When Co<sub>i</sub> in monoclinic hafnia (total magnetic moment 1 μB for q = -2 and 0 μB for q = -3) is calculated with HISS (remark: one charge is never the lowest (negative U); may be a broken-symmetry spin state), the generalised configuration coordinate offset ΔQ between the -2 and -3 charge states is 2.91 amu^½ Å and the ΔR<sub>max</sub> between charge states -2 and -3 is 0.15 angstrom.
When interstitial Si in β-Si3N4 in P63/m (net spin 1 μB at charge -1 and 0 μB at charge -2) is calculated with r2SCAN, the generalised configuration coordinate offset ΔQ between the -1 and -2 charge states is 4.41 amu^½ Å and the ΔR<sub>max</sub> between charge states -1 and -2 is 0.40 angstrom.
When F<sub>O</sub> in quartz (silicon dioxide) in P3<sub>2</sub>21 (total magnetic moment 1 μB for q = 0 and 0 μB for q = -1, metastable configuration at q = -1) is calculated with HISS (remark: one charge is never the lowest (negative U)), the generalised configuration coordinate offset ΔQ between the 0 and -1 charge states is 2.82 amu^½ Å and the ΔR<sub>max</sub> between charge states 0 and -1 is 0.27 angstrom.
When Sc<sub>i</sub> in diamond cubic silicon (total magnetic moment 1 μB for q = +2 and 2 μB for q = +1) is calculated with r2SCAN (remark: the spin is unsure), the generalised configuration coordinate offset ΔQ between the +2 and +1 charge states is 0.81 amu^½ Å and the ΔR<sub>max</sub> between charge states +2 and +1 is 0.06 angstrom.
We ran HISS on N<sub>C</sub>-H<sub>i</sub> in 4H-silicon carbide (k configuration on the C sublattice, M(q = +2) = 0 μ_B, M(q = +1) = 1 μ_B) (remark: it has rearranged away from the named sites; one charge is never the lowest (negative U); the pair isn't bound at some charges) and found that its generalised configuration coordinate offset ΔQ between the +2 and +1 charge states is 1.73 amu^½ Å and its ΔR<sub>max</sub> between charge states +2 and +1 is 1.22 angstrom.
When an ordinary near-interfacial Si–Si bond in a SiO<sub>2</sub>-on-Si<sub>0.75</sub>Ge<sub>0.25</sub>(001) stack (Si<sub>0.75</sub>Ge<sub>0.25</sub> strained to a<sub>∥</sub> = a_Si) (distance into Si<sub>0.75</sub>Ge<sub>0.25</sub> from interface 1: 1.6 Å, first coordination shell of 1 O and 3 Si) is calculated with HSE06 (remark: one site in one model; one charge is only metastable; this method missed its lab check; includes rebonding), the mass-weighted structural difference between the equilibrium geometries in charge states +2 and +1 is 6.4 amu^½ Å.
When Ge<sub>N</sub> in wurtzite aluminum nitride (total magnetic moment 0 μB for q = +5 and 1 μB for q = +4) is calculated with DD-r2SCAN (remark: one charge is never the lowest (negative U); an unsure charge correction), the generalised configuration coordinate offset ΔQ between the +5 and +4 charge states is 8.71 amu^½ Å and the ΔR<sub>max</sub> between charge states +5 and +4 is 0.85 angstrom.
We ran DD-r2SCAN on Ir<sub>i</sub> in sapphire (aluminum oxide) (total magnetic moment 0 μB for q = +1 and 1 μB for q = 0) (remark: one charge is never the lowest (negative U)) and found that its generalised configuration coordinate offset ΔQ between the +1 and 0 charge states is 4.89 amu^½ Å and its ΔR<sub>max</sub> between charge states +1 and 0 is 0.31 angstrom.
When Li<sub>Ga</sub> in wurtzite gallium(III) nitride in P6<sub>3</sub>mc (total magnetic moment 2 μB for q = 0 and 1 μB for q = -1) is calculated with r2SCAN, the generalised configuration coordinate offset ΔQ between the 0 and -1 charge states is 0.89 amu^½ Å and the ΔR<sub>max</sub> between charge states 0 and -1 is 0.11 angstrom.
When v<sub>O</sub> in hafnium orthosilicate in I4<sub>1</sub>/amd (total magnetic moment 1 μB for q = +1 and 0 μB for q = 0) is calculated with HSE06 (remark: one charge is never the lowest (negative U)), the generalised configuration coordinate offset ΔQ between the +1 and 0 charge states is 3.27 amu^½ Å and the ΔR<sub>max</sub> between charge states +1 and 0 is 0.25 angstrom.
We ran HSE06 on W on Hf's site in HfZrO4 in Pc (net spin 0 μB at charge +2 and 1 μB at charge +1) and found that its generalised configuration coordinate offset ΔQ between the +2 and +1 charge states is 1.90 amu^½ Å and its ΔR<sub>max</sub> between charge states +2 and +1 is 0.14 angstrom.
We ran HSE06 on Li<sub>In</sub> in zincblende indium(III) phosphide (total magnetic moment 1 μB for q = -1 and 0 μB for q = -2) and found that its generalised configuration coordinate offset ΔQ between the -1 and -2 charge states is 3.06 amu^½ Å and its ΔR<sub>max</sub> between charge states -1 and -2 is 0.24 angstrom.